First-principles data

## F_i in a supercell of amorphous HfO2 between TiN(001) electrode slabs, at interface 1, 1.7 Å away from the last atomic plane of the electrode, 8.6×10¹³ cm⁻²
LAK results
remark: one site in one model; includes a wider rearrangement of the stack; only its sign was checked against measurements
change in the barrier to electrons at the gate electrode (positive when the effective work function goes up): 0.25 eV